Computed values

| Formula | Symmetry | Functional | Result |
|---|---|---|---|
| Ca10Pt7Ge3 | No. 193 | r²SCAN | bare plasma frequency ωpl 1.17 eV; Fermi-surface rms average of vF 2.66 ×10⁵ m/s; figure of merit ρ0λ 103 ×10⁻¹⁶ Ω m²; lowest free-carrier plasma energy 1.04 eV; largest principal plasma frequency 1.38 eV; ρ0λ along the best axis 75.5 ×10⁻¹⁶ Ω m² |
| Rb3Li2HgF8 | No. 164 | r²SCAN | bare plasma frequency ωpl 0.59 eV; Fermi-surface rms average of vF 0.62 ×10⁵ m/s; figure of merit ρ0λ 95.0 ×10⁻¹⁶ Ω m²; lowest free-carrier plasma energy 0.30 eV; largest principal plasma frequency 0.69 eV; ρ0λ along the best axis 72.5 ×10⁻¹⁶ Ω m² |
| LiCa2RuO6 | No. 14 | r²SCAN | bare plasma frequency ωpl 1.25 eV; Fermi-surface rms average of vF 1.33 ×10⁵ m/s; figure of merit ρ0λ 45.4 ×10⁻¹⁶ Ω m²; lowest free-carrier plasma energy 1.12 eV; largest principal plasma frequency 1.36 eV; ρ0λ along the best axis 41.0 ×10⁻¹⁶ Ω m² |
| Y3Zn9Si2 | No. 71 | r²SCAN | bare plasma frequency ωpl 3.83 eV; Fermi-surface rms average of vF 5.58 ×10⁵ m/s; figure of merit ρ0λ 19.8 ×10⁻¹⁶ Ω m²; lowest free-carrier plasma energy 3.30 eV; largest principal plasma frequency 4.51 eV; ρ0λ along the best axis 14.5 ×10⁻¹⁶ Ω m² |
| Pd7InP2 | No. 139 | r²SCAN | bare plasma frequency ωpl 4.45 eV; Fermi-surface rms average of vF 5.44 ×10⁵ m/s; figure of merit ρ0λ 16.0 ×10⁻¹⁶ Ω m²; lowest free-carrier plasma energy 4.35 eV; largest principal plasma frequency 4.50 eV; ρ0λ along the best axis 14.9 ×10⁻¹⁶ Ω m² |
| Ag8GaAl2 | No. 12 | r²SCAN | bare plasma frequency ωpl 6.99 eV; Fermi-surface rms average of vF 10.7 ×10⁵ m/s; figure of merit ρ0λ 11.2 ×10⁻¹⁶ Ω m²; lowest free-carrier plasma energy 6.87 eV; largest principal plasma frequency 7.17 eV; ρ0λ along the best axis 10.9 ×10⁻¹⁶ Ω m² |
| NbAuGa | No. 11 | r²SCAN | bare plasma frequency ωpl 4.63 eV; Fermi-surface rms average of vF 6.40 ×10⁵ m/s; figure of merit ρ0λ 15.2 ×10⁻¹⁶ Ω m²; lowest free-carrier plasma energy 3.80 eV; largest principal plasma frequency 5.69 eV; ρ0λ along the best axis 10.3 ×10⁻¹⁶ Ω m² |
| RhPd3Pt2 | No. 123 | r²SCAN | bare plasma frequency ωpl 6.52 eV; Fermi-surface rms average of vF 4.10 ×10⁵ m/s; figure of merit ρ0λ 5.86 ×10⁻¹⁶ Ω m²; lowest free-carrier plasma energy 5.90 eV; largest principal plasma frequency 6.80 eV; ρ0λ along the best axis 5.43 ×10⁻¹⁶ Ω m² |
| La2AgSn3 | Fmmm | r²SCAN | bare plasma frequency ωpl 2.40 eV; Fermi-surface rms average of vF 4.28 ×10⁵ m/s; figure of merit ρ0λ 39.6 ×10⁻¹⁶ Ω m²; lowest free-carrier plasma energy 2.17 eV; largest principal plasma frequency 2.70 eV; ρ0λ along the best axis 34.5 ×10⁻¹⁶ Ω m² |
| NiRh2In3 | P-3m1 | r²SCAN | bare plasma frequency ωpl 4.47 eV; Fermi-surface rms average of vF 4.91 ×10⁵ m/s; figure of merit ρ0λ 14.0 ×10⁻¹⁶ Ω m²; lowest free-carrier plasma energy 4.22 eV; largest principal plasma frequency 4.59 eV; ρ0λ along the best axis 12.8 ×10⁻¹⁶ Ω m² |
| Y4Rh7P6 | Im-3m | r²SCAN | bare plasma frequency ωpl 2.72 eV; Fermi-surface rms average of vF 3.36 ×10⁵ m/s; figure of merit ρ0λ 23.0 ×10⁻¹⁶ Ω m² |
| Mg5WRh6 | No. 71 | r²SCAN | bare plasma frequency ωpl 3.99 eV; Fermi-surface rms average of vF 5.20 ×10⁵ m/s; figure of merit ρ0λ 16.8 ×10⁻¹⁶ Ω m²; lowest free-carrier plasma energy 3.36 eV; largest principal plasma frequency 4.39 eV; ρ0λ along the best axis 13.7 ×10⁻¹⁶ Ω m² |